At the r2SCAN meta-GGA level, Mg2Pt5GaB2 (P4/mbm) shows a spectral extent of optical hyperbolicity of 0.00 eV and an average interband contribution to Im(ε) in the 800–2500 nm range of 37.
According to r2SCAN meta-GGA, Sr2Pt4Ge3Bi (P-4m2) has a spectral extent of optical hyperbolicity of 0.00 eV and an average interband contribution to Im(ε) in the 800–2500 nm range of 34.
At the r2SCAN meta-GGA level, In2YCa (P4/mmm) shows a spectral extent of optical hyperbolicity of 0.00 eV and an average interband contribution to Im(ε) in the 800–2500 nm range of 20.
At the r2SCAN meta-GGA level, BaRh12B6 (R-3m) shows a spectral extent of optical hyperbolicity of 0.00 eV and an average interband contribution to Im(ε) in the 800–2500 nm range of 44.